First-principles data

initially bare Cu(110), after adsorbing 5.6 Br per nm², reaction Br(g) → Br(surface), 0.72 nm² cell by rev-vdW-DF2//r²SCAN+rVV10 (remark: r2SCAN+rVV10 missed its lab check) => integral reaction energy at this coverage, averaged from zero coverage -3.30 eV